Within HSE06 on r2SCAN geometries, an O atom (bonded to 2 In and 2 Ga; 3.67 Å from the defect) at an O vacancy holding one H (charge +1; as H on metal; the missing O was bonded to 3 In and 1 Zn; nearest metals Zn at 1.9 Å, In at 2.0 Å, In at 2.4 Å, In at 2.4 Å and Ga at 3.5 Å) in amorphous InGaZnO4 (a-InGaZnO4) (remark: such values missed their lab check; a learned potential made the glass) is found to have a quadrupole coupling C_Q of ¹⁷O of -2.14 MHz. Within HSE06 on r2SCAN geometries, an O atom (bonded to 2 In and 1 Ga; 2.93 Å from the defect) at an O vacancy holding one H (charge -1; as H on metal; the missing O was bonded to 2 In and 2 Ga; nearest metals Ga at 2.0 Å, In at 2.2 Å, In at 2.4 Å, Ga at 2.5 Å and Ga at 3.3 Å) in amorphous oxide of In and Ga in the atomic ratio 3:1 (remark: such values missed their lab check; a learned potential made the glass; it may ionize in a larger cell; metals trap two of the electrons, and in HSE06 such forms are almost never as stable as charge +1; includes a lasting rearrangement of the glass) is found to have a quadrupole coupling C_Q of ¹⁷O of 6.19 MHz. Within HSE06 on r2SCAN geometries, an O atom (neighbours Ga at 1.85 Å (which has 4 O), Zn at 1.90 Å (4 O), Ga at 2.09 Å (5 O); 3.48 Å from the defect) at an O vacancy (charge +2; the missing O was bonded to 3 Ga; nearest metals Ga at 1.7 Å, Ga at 1.9 Å, Zn at 3.1 Å, Zn at 3.3 Å and Ga at 3.4 Å) in non-crystalline In–Ga–Zn oxide with [In]:[Ga]:[Zn] = 1:3:2 (remark: such values missed their lab check; a learned potential made the glass; includes a lasting rearrangement of the glass) is found to have a quadrupole coupling C_Q of ¹⁷O of 4.29 MHz and a field-gradient asymmetry η of 0.22. An O atom (bonded to 1 In and 3 Zn; 3.71 Å from the defect) at interstitial H (charge +1; as a hydroxyl; nearest metals Zn at 2.3 Å, Zn at 2.5 Å, Zn at 2.5 Å, In at 2.6 Å and Ga at 2.7 Å) in amorphous In-Ga-Zn oxide (In:Ga:Zn = 1:1:4) was studied in DFT (r2SCAN) (remark: such values missed their lab check; a learned potential made the glass), where its quadrupole coupling C_Q of ¹⁷O equals 3.09 MHz and its field-gradient asymmetry η equals 0.72. Within r2SCAN with semicore states, an O atom (bonded to 2 Ga and 1 Zn at 1.82 to 1.97 Å) in non-crystalline In–Ga–Zn oxide with [In]:[Ga]:[Zn] = 2:2:1 (defect-free, quenched sample 6) (remark: such values missed their lab check; a learned potential made the glass) is found to have a quadrupole coupling C_Q of ¹⁷O of 5.01 MHz. Within HSE06 on r2SCAN geometries, an O atom (bonded to 3 Ga at 1.83 to 1.90 Å) in amorphous oxide of Ga and Zn in the atomic ratio 5:1 (defect-free, quenched sample 1) (remark: such values missed their lab check; a learned potential made the glass) is found to have a quadrupole coupling C_Q of ¹⁷O of 6.81 MHz. An O atom (bonded to 2 Ga and 1 Zn; 3.29 Å from the defect) at interstitial H (charge -1; as a hydroxyl; nearest metals Ga at 2.3 Å, Zn at 2.3 Å, Zn at 2.4 Å, Zn at 2.6 Å and Zn at 2.7 Å) in amorphous oxide of Ga and Zn in the atomic ratio 1:2 was studied in DFT (r2SCAN) (remark: such values missed their lab check; a learned potential made the glass; metals trap two of the electrons, and in HSE06 such forms are almost never as stable as charge +1; includes a lasting rearrangement of the glass), where its quadrupole coupling C_Q of ¹⁷O equals 5.06 MHz and its field-gradient asymmetry η equals 0.33. Within DFT (r2SCAN), an O atom (bonded to 2 In and 1 Ga at 1.84 to 2.06 Å) in amorphous In-Ga-Zn oxide (In:Ga:Zn = 4:1:1) (defect-free, quenched sample 3) (remark: such values missed their lab check; a learned potential made the glass) is found to have a quadrupole coupling C_Q of ¹⁷O of 4.10 MHz and a field-gradient asymmetry η of 0.82. An O atom (bonded to 1 In and 3 Zn at 1.93 to 2.17 Å) in amorphous In-Zn oxide (In:Zn = 1:1) (defect-free, quenched sample 3) was studied in r2SCAN with semicore states (remark: such values missed their lab check; a learned potential made the glass; the sign means little, as η is near 1), where its quadrupole coupling C_Q of ¹⁷O equals -2.76 MHz. An O atom (bonded to 1 Ga and 3 Zn; to 1 Ga and 2 Zn without the defect; 2.38 Å from the defect) at interstitial H (charge -1; as H on metal; nearest metals Zn at 1.7 Å, Ga at 1.7 Å, Zn at 2.8 Å, Zn at 2.9 Å and Ga at 3.1 Å) in amorphous In-Ga-Zn oxide (In:Ga:Zn = 5:1:3) was studied in LAK on r2SCAN geometries (remark: such values missed their lab check; a learned potential made the glass; usually not the lowest form at this charge; includes a lasting rearrangement of the glass; the sign means little, as η is near 1), where its quadrupole coupling C_Q of ¹⁷O equals 1.61 MHz. An O atom (bonded to 1 In and 3 Zn at 1.90 to 2.20 Å) in amorphous In-Ga-Zn oxide (In:Ga:Zn = 2:1:3) (defect-free, quenched sample 2) was studied in r2SCAN with semicore states (remark: such values missed their lab check; a learned potential made the glass), where its quadrupole coupling C_Q of ¹⁷O equals -2.63 MHz. Within DFT (r2SCAN), an O atom (bonded to 3 Ga at 1.84 to 1.95 Å) in non-crystalline In–Ga–Zn oxide with [In]:[Ga]:[Zn] = 1:4:1 (defect-free, quenched sample 2) (remark: such values missed their lab check; a learned potential made the glass) is found to have a quadrupole coupling C_Q of ¹⁷O of 5.91 MHz and a field-gradient asymmetry η of 0.59. Within HSE06 on r2SCAN geometries, an O atom (bonded to 1 In and 2 Zn at 1.87 to 2.07 Å) in amorphous oxide of In and Zn in the atomic ratio 5:1 (defect-free, quenched sample 2) (remark: such values missed their lab check; a learned potential made the glass) is found to have a quadrupole coupling C_Q of ¹⁷O of 5.26 MHz. An O atom (bonded to 3 In and 1 Zn at 2.00 to 2.45 Å) in amorphous In-Ga-Zn oxide (In:Ga:Zn = 3:1:1) (defect-free, quenched sample 1) was studied in DFT (r2SCAN) (remark: such values missed their lab check; a learned potential made the glass), where its quadrupole coupling C_Q of ¹⁷O equals 2.38 MHz and its field-gradient asymmetry η equals 0.70. An O atom (bonded to 3 Ga; 1.57 Å from the defect) at interstitial H (charge +1; as a hydroxyl; nearest metals Ga at 2.4 Å, Ga at 2.5 Å, Ga at 2.6 Å, Ga at 2.6 Å and Ga at 2.7 Å) in amorphous Ga2O3 (a-Ga2O3) was studied in DFT (r2SCAN) (remark: such values missed their lab check; a learned potential made the glass), where its quadrupole coupling C_Q of ¹⁷O equals 4.54 MHz and its field-gradient asymmetry η equals 0.49. Within DFT (r2SCAN), an O atom (bonded to 3 In; 2.75 Å from the defect) at an O vacancy holding one H (charge +1; as H on metal; the missing O was bonded to 2 In and 2 Zn; nearest metals Zn at 1.8 Å, Zn at 2.0 Å, In at 2.3 Å, In at 2.6 Å and Ga at 3.4 Å) in non-crystalline In–Ga–Zn oxide with [In]:[Ga]:[Zn] = 2:1:1 (remark: such values missed their lab check; a learned potential made the glass; the sign means little, as η is near 1) is found to have a quadrupole coupling C_Q of ¹⁷O of 3.70 MHz and a field-gradient asymmetry η of 0.92. An O atom (bonded to 1 In and 2 Ga; 3.16 Å from the defect) at an O vacancy (charge 0; the missing O was bonded to 2 In and 1 Ga; nearest metals In at 1.8 Å, In at 2.3 Å, Ga at 3.0 Å, Ga at 3.1 Å and Ga at 3.3 Å) in amorphous oxide of In and Ga in the atomic ratio 1:1 was studied in HSE06 on r2SCAN geometries (remark: such values missed their lab check; a learned potential made the glass), where its quadrupole coupling C_Q of ¹⁷O equals 6.41 MHz. An O atom (bonded to 1 Ga and 3 Zn at 1.91 to 2.05 Å) in amorphous Ga-Zn oxide (Ga:Zn = 1:5) (defect-free, quenched sample 2) was studied in DFT (r2SCAN) (remark: such values missed their lab check; a learned potential made the glass; the sign means little, as η is near 1), where its quadrupole coupling C_Q of ¹⁷O equals -3.29 MHz and its field-gradient asymmetry η equals 0.94. An O atom (bonded to 3 In and 1 Zn; 2.59 Å from the defect) at an O vacancy holding two H (charge +2; as one H on metal and a hydroxyl; the missing O was bonded to 2 In and 2 Zn; nearest metals In at 2.2 Å, In at 2.6 Å, Zn at 2.7 Å, Zn at 3.0 Å and In at 3.8 Å) in non-crystalline In–Ga–Zn oxide with [In]:[Ga]:[Zn] = 2:1:2 was studied in LAK on r2SCAN geometries (remark: such values missed their lab check; a learned potential made the glass; the structure isn't a minimum in HSE06), where its quadrupole coupling C_Q of ¹⁷O equals 1.15 MHz. Within LAK on r2SCAN geometries, an O atom (bonded to 2 Ga and 1 Zn; 3.24 Å from the defect) at an O vacancy (charge +2; the missing O was bonded to 2 Ga and 1 Zn; nearest metals Zn at 1.9 Å, Ga at 2.2 Å, Zn at 2.5 Å, Zn at 2.6 Å and Ga at 2.9 Å) in amorphous In-Ga-Zn oxide (In:Ga:Zn = 1:1:2) (remark: such values missed their lab check; a learned potential made the glass; includes a lasting rearrangement of the glass) is found to have a quadrupole coupling C_Q of ¹⁷O of -2.88 MHz. Within LAK on r2SCAN geometries, an O atom (bonded to 4 In; 3.69 Å from the defect) at interstitial H (charge +1; as a hydroxyl; nearest metals In at 2.5 Å, In at 2.5 Å, In at 2.7 Å, In at 2.8 Å and In at 2.9 Å) in amorphous In2O3 (a-In2O3) (remark: such values missed their lab check; a learned potential made the glass) is found to have a quadrupole coupling C_Q of ¹⁷O of 1.27 MHz. Within HSE06 on r2SCAN geometries, an O atom (bonded to 2 In and 1 Zn at 1.90 to 2.16 Å) in non-crystalline In–Ga–Zn oxide with [In]:[Ga]:[Zn] = 5:1:6 (defect-free, quenched sample 3) (remark: such values missed their lab check; a learned potential made the glass) is found to have a quadrupole coupling C_Q of ¹⁷O of 4.72 MHz. An O atom (bonded to 4 Zn at 1.94 to 2.07 Å) in amorphous oxide of In and Zn in the atomic ratio 1:3 (defect-free, quenched sample 2) was studied in r2SCAN with semicore states (remark: such values missed their lab check; a learned potential made the glass), where its quadrupole coupling C_Q of ¹⁷O equals -3.53 MHz. Within LAK on r2SCAN geometries, an O atom (bonded to 2 In and 1 Ga; 2.96 Å from the defect) at an O vacancy (charge 0; the missing O was bonded to 1 In, 2 Ga and 1 Zn; nearest metals Ga at 1.6 Å, In at 1.7 Å, Ga at 2.1 Å, Zn at 2.5 Å and Zn at 3.6 Å) in non-crystalline In–Ga–Zn oxide with [In]:[Ga]:[Zn] = 1:2:1 (remark: such values missed their lab check; a learned potential made the glass) is found to have a quadrupole coupling C_Q of ¹⁷O of 4.16 MHz.